First-principles data

methyl-terminated amorphous SiO₂ with residual OH (2.8 Si-CH₃ and 1.4 OH per nm²), a model of SiOCH, reaction [C4H10O3Si]H* + Ru(EtCp)2 → [C4H10O3Si]Ru(EtCp)* + EtCpH (Ru(EtCp)2 = bis(ethylcyclopentadienyl)ruthenium) at a full inhibitor layer of butyltrihydroxysilane (bound by Si(nBu)(OH)3 → SiC4H11O3* + H*; 2.8 per nm²), less one molecule per cell,, surface cell area 1.45 nm² by r2SCAN+rVV10 (remark: not checked against measurements; an unconfirmed saddle; one patch of a glass that a learned potential made; the slab may have a lower form) -> apparent activation energy relative to the separated reactants 0.89 eV, reaction barrier from the adsorbed state 1.79 eV
amorphous Al2O3 with 7.2 OH per nm², reaction Mo(CO)6 → Mo(CO)5* + CO at a full inhibitor layer of benzenethiol (bound by PhSH + OH* → C6H5S* + H2O; 2.7 per nm²), less one molecule per cell,, 1.11 nm² cell by rev-vdW-DF2//r2SCAN+rVV10 (remark: not checked against measurements; one patch of a glass that a learned potential made; the slab has a lower form) -> apparent activation energy relative to the separated reactants 1.02 eV, reaction barrier from the adsorbed state 1.59 eV, final-state energy with products adsorbed, relative to reactants at infinite separation 0.74 eV, overall reaction energy, separated reactants to separated products 0.77 eV
a-Si₃N₄ with 4.3 NH₂/nm² and 4.3 NH/nm², reaction N-[C4H8O]* + HfCp(NMe2)3 → N-Hf(C5H5)(NMe2)2* + [C4H8O]NMe2* (HfCp(NMe2)3 = (cyclopentadienyl)tris(dimethylamido)hafnium) at a full inhibitor layer of butanal (bound by butanal → C4H8O*; 0.9 per nm²), surface cell area 1.16 nm² by rev-vdW-DF2//r2SCAN+rVV10 (remark: not checked against measurements; a structure isn't fully relaxed; from a constrained structure, not a true saddle; its edge-sharing tetrahedra may be unusually reactive; one patch of a glass that a learned potential made; the slab has a lower form) -> apparent activation energy relative to the separated reactants 4.46 eV, reaction barrier from the adsorbed state 5.44 eV
bare Ru(0001), reaction Ru(tmm)(CO)3 → Ru(tmm)(CO)2* + CO* (Ru(tmm)(CO)3 = tricarbonyl(trimethylenemethane)ruthenium) at a full inhibitor layer of butylphosphonic acid (bound by BuPO3H2 → PC4H10O3* + ½ H2; 5.7 per nm²), 1.57 nm² cell by optB88-vdW//r2SCAN+rVV10 (remark: not checked against measurements; a structure isn't fully relaxed; a surface atom is drawn up, over an unknown barrier; from a constrained structure, not a true saddle; other bonds change too; the reference layer relaxed to a lower form) -> apparent activation energy relative to the separated reactants 4.96 eV, reaction barrier from the adsorbed state 5.49 eV, ΔETS = ETS(with inhibitor) − ETS(without inhibitor), best site on each surface 8.11 eV